Formula & Symmetry & Case & Method & Remark & Quadrupolar coupling constant C$_Q$ of ¹¹⁵In [MHz] & Voronoi atomic spin population ρ [electrons] \\
\hline
bixbyite In2O3 & Ia-3 & Mo on In's site next to N on O's site, charge +1, spin 1/2, on the In site with 6 O at a mean 2.19 Å, about C1 symmetry, nucleus: In with 5 O at 2.16 to 2.19 Å and 1 N at 2.40 Å, 3.31 Å from the atom with the most spin & PBEsol on HSE06 geometries & not a gapped ground state in this method & 173 & 0.003 \\